DFT results

monoclinic hafnium dioxide, F_i-Ba_Hf, ground-state structure at each charge state q by r2SCAN (remark: not checked against measurements) → ΔV_rel (q = -1, EF = EV) 18.9 Å^3, V_rel (q = -1, EF = CBM) 18.1 Å^3, dE_f/dε_∥ ((001) biaxial strain, tension positive, charge state -1, EF = E_VBM) -463 meV/%, formation energy strain slope, uniaxial tension ∥ [100], q = -1, EF − E_VBM = 0 -123 meV/%
wurtzite GaN (P63mc), Mn on Ga's site next to interstitial F, in its lowest form at each charge by r2SCAN (remark: not checked against measurements) → ΔV_rel (q = -1, EF = EV) 8.9 Å^3, V_rel (q = -1, EF = CBM) 3.2 Å^3, dE_f/dε_∥ ((001) biaxial strain, tension positive, charge state -1, EF = E_VBM) -125 meV/%, strain sensitivity of the defect formation energy under [100] uniaxial tensile stress, signed minimum over orientations (q = -1, Fermi level at VBM) -57 meV/%, formation energy change per unit tensile strain under [100] uniaxial stress, highest value over orientations, q = -1, EF at the valence band maximum -35 meV/%
disilicon dinitride oxide (Si2N2O) (#36), Vac_O-B_Si, ground-state structure at each charge state q by HSE06 (remark: not checked against measurements) → ΔV_rel (q = +1, EF = EV) -3.5 Å^3, V_rel (q = +1, EF = CBM) 5.8 Å^3, dE_f/dε_∥ ((001) biaxial strain, tension positive, charge state +1, EF = E_VBM) 17 meV/%, formation energy strain slope, uniaxial tension ∥ [100], q = +1, EF − E_VBM = 0 16 meV/%
GaAs, substitutional technetium impurity at the gallium site, in its lowest form at each charge by DD-r2SCAN → relaxation volume ΔV_rel of the 0 charge state -1.6 Å^3, strain derivative of the formation energy in charge state 0 under tensile biaxial strain in the (001) plane 8 meV/%, slope of defect formation energy vs. axial tensile strain, uniaxial stress in the [110] direction, q = 0 4 meV/%
bixbyite indium sesquioxide (#206), Ti_In-Mg_In, ground-state structure at each charge state q by HSE06 (remark: not checked against measurements) → relaxation volume ΔV_rel of the 0 charge state -12.3 Å^3, (dE_f/dε_∥)_min over orientations, (001) biaxial strain, tension positive, q = 0 127 meV/%, biaxial strain coefficient of the defect formation energy ((001) plane, tensile positive), highest value over all orientations, charge state 0 145 meV/%, dE_f/dε for uniaxial stress ∥ [110] (ε > 0 in tension, q = 0, min. over orientations) 39 meV/%, highest slope of formation energy vs. tensile strain among defect orientations, uniaxial stress along [110], charge 0 56 meV/%
4H-carborundum, Vac_Si-Cl_C, ground-state structure at each charge state q by r2SCAN (remark: the spin is unsure; not checked against measurements) → ΔV_rel (q = +1, EF = EV) 7.8 Å^3, V_rel (q = +1, EF = CBM) 8.1 Å^3, dE_f/dε_∥ ((001) biaxial strain, tension positive, charge state +1, EF = E_VBM) -226 meV/%, strain sensitivity of the defect formation energy under [100] uniaxial tensile stress, signed minimum over orientations (q = +1, Fermi level at VBM) -107 meV/%, formation energy change per unit tensile strain under [100] uniaxial stress, highest value over orientations, q = +1, EF at the valence band maximum -82 meV/%
low quartz (silicon dioxide), Li_i-Zr_Si, ground-state structure at each charge state q by r2SCAN (remark: not checked against measurements) → relaxation volume ΔV_rel of the 0 charge state 43.0 Å^3
θ-Al2O3 (C2/m), interstitial In, in the lowest form on its migration path by HSE06 (remark: a rival form or path lies close; not checked against measurements) → ΔV_rel (q = +1, EF = EV) 29.1 Å^3, V_rel (q = +1, EF = CBM) 36.4 Å^3
monoclinic ZrO2 (P21/c), N on O's site next to Sc on Zr's site, in its lowest form at each charge by DD-r2SCAN (remark: the pair may not be bound; not checked against measurements) → ΔV_rel (q = -2, EF = EV) 5.3 Å^3, V_rel (q = -2, EF = CBM) 4.7 Å^3, dE_f/dε_∥ ((001) biaxial strain, tension positive, charge state -2, EF = E_VBM) -99 meV/%, formation energy strain slope, uniaxial tension ∥ [100], q = -2, EF − E_VBM = 0 -110 meV/%
TiAlN2 (#141), Br_i center, alternative low-energy site, Br replacing and ejecting N, neighbours 3 Al + 3 Ti + 11 N, displaced N host atoms, 0.10 Å from closest ideal N position by r2SCAN (remark: rough, from a coarse k-mesh) → relaxation volume 26.8 Å^3
indium(III) phosphide (InP), P_In-Mg_In, ground-state structure at each charge state q by r2SCAN → relaxation volume ΔV_rel of the 0 charge state -14.0 Å^3, (dE_f/dε_∥)_min over orientations, (001) biaxial strain, tension positive, q = 0 46 meV/%, biaxial strain coefficient of the defect formation energy ((001) plane, tensile positive), highest value over all orientations, charge state 0 62 meV/%, dE_f/dε for uniaxial stress ∥ [110] (ε > 0 in tension, q = 0, min. over orientations) -2 meV/%, highest slope of formation energy vs. tensile strain among defect orientations, uniaxial stress along [110], charge 0 57 meV/%
hafnium orthosilicate (HfSiO4) (#141), B_Si-Al_Si, ground-state structure at each charge state q by DD-r2SCAN (remark: not checked against measurements) → relaxation volume ΔV_rel of the 0 charge state 3.1 Å^3, strain derivative of the formation energy in charge state 0 under tensile biaxial strain in the (001) plane -2 meV/%, dE_f/dε for uniaxial stress ∥ [100] (ε > 0 in tension, q = 0, min. over orientations) -62 meV/%, highest slope of formation energy vs. tensile strain among defect orientations, uniaxial stress along [100], charge 0 61 meV/%